{"compound": "InGaZnO₄ quenched into the amorphous state at 270 K ps⁻¹", "system": "O atom (bonded to 1 In, 1 Ga and 1 Zn; to 2 In, 1 Ga and 1 Zn without the defect; 1.81 Å from the defect) at interstitial H (charge -1; as a hydroxyl; nearest metals Ga at 2.4 Å, In at 2.5 Å, Zn at 2.5 Å, In at 2.8 Å and In at 2.8 Å)", "method": "HSE06 on r2SCAN geometries", "remark": "such values missed their lab check; a learned potential made the glass; metals trap two of the electrons, and in HSE06 such forms are almost never as stable as charge +1; includes a lasting rearrangement of the glass", "¹⁷O quadrupole coupling constant (C_Q) [MHz]": 4.33}